orthorhombic ScAlN2 (110) [wurtzite (10-10)] contacted by tetragonal BaNb4O6 (100) was studied in r²SCAN+rVV10 with HSE06 band edges (remark: this method failed a lab check: a barrier's change between two metals on one substrate), where its electron Schottky barrier equals 1.36 eV and its hole Schottky barrier equals 2.85 eV.

Within r²SCAN with HSE06 band edges, InAlP2 (001) with a TiNi2Ga overlayer (remark: this method failed its lab check) is found to have an electron Schottky barrier of 0.81 eV and a hole Schottky barrier of 1.42 eV.

Within r²SCAN+rVV10 with HSE06 band edges, Ru (0001) on a SiO2 (001) (α-cristobalite type) substrate is found to have an electron Schottky barrier of 3.59 eV.

Within r²SCAN+rVV10 with HSE06 band edges, Ru (0001) on a rutile-type ZnF2 (110) substrate is found to have an electron Schottky barrier of 1.75 eV.

Within r²SCAN+rVV10 with HSE06 band edges, defect chalcopyrite ZnIn2Se4 (100) contacted by L12 HfIr3 (110) (remark: this method failed a lab check: a barrier's change between two metals on one substrate) is found to have an electron Schottky barrier of 0.13 eV and a hole Schottky barrier of 1.68 eV.

Within r²SCAN with HSE06 band edges, Ga2AsSb (001) with an Y3Ge5 overlayer (remark: this method failed a lab check: a barrier's change between two contacts on one III–V crystal; this method failed a lab check: a barrier's change between two nitrides or other such compounds on Si or Ge) is found to have an electron Schottky barrier of -0.06 eV and a hole Schottky barrier of 0.47 eV.

Cr (110) on a scheelite-type CaWO4 (001) substrate was studied in r²SCAN+rVV10 with HSE06 band edges, where its electron Schottky barrier equals 1.15 eV.

hexagonal WSe2 (0001) contacted by TiSi2 (111) [Fddd] was studied in r²SCAN+rVV10 with HSE06 band edges (remark: this method failed a lab check: a barrier's change between two metals on one substrate), where its electron Schottky barrier equals 0.73 eV and its hole Schottky barrier equals 0.69 eV.

Se-doped NiSi(101)/Si(111) interface (Se on Si site) (at a coverage of 1.95 × 10¹⁴ atoms cm⁻²) was studied in DFT-HSE06 (remark: an idealized interface; the same calculation in r2SCAN failed its lab check), where its n-type Schottky barrier Φ_Bn equals 0.42 eV and its hole barrier height equals 0.74 eV.

cubic antiperovskite Ca3PN (100) contacted by cubic LaSe (100) was studied in r²SCAN+rVV10 with HSE06 band edges (remark: this method failed a lab check: a barrier's change between two metals on one substrate), where its electron Schottky barrier equals 0.45 eV and its hole Schottky barrier equals 1.17 eV.

P63/mmc Ta2GaC(0001) on P-1 HfZrO4(001) [baddeleyite (001)] was studied in r²SCAN+rVV10 with HSE06 band edges (remark: this method failed a lab check: a barrier's change between two metals on one substrate), where its electron Schottky barrier equals 1.14 eV and its hole Schottky barrier equals 4.22 eV.

Within r²SCAN with HSE06 band edges, Ge (100) with a ScSi overlayer is found to have an electron Schottky barrier of 0.38 eV and a hole Schottky barrier of 0.27 eV.

Rh2Sb on Si(001) was studied in r²SCAN with HSE06 band edges (remark: this method failed its lab check), where its electron Schottky barrier equals 0.57 eV and its hole Schottky barrier equals 0.54 eV.

a Cu (110) contact to monolayer SnSe2 was studied in r²SCAN+rVV10 with HSE06 band edges (remark: the sheet didn't stay whole; this method failed a lab check: a barrier's change between two contacts, against spectra), where its electron Schottky barrier equals 0.267 eV and its hole Schottky barrier equals 1.168 eV.

GaN (0001) with a Be5Au overlayer was studied in r²SCAN with HSE06 band edges (remark: this method failed its lab check), where its electron Schottky barrier equals -0.32 eV and its hole Schottky barrier equals 3.47 eV.

SiGe (110) with a LaRh3 overlayer was studied in r²SCAN with HSE06 band edges (remark: this method failed its lab check), where its electron Schottky barrier equals 0.71 eV and its hole Schottky barrier equals 0.32 eV.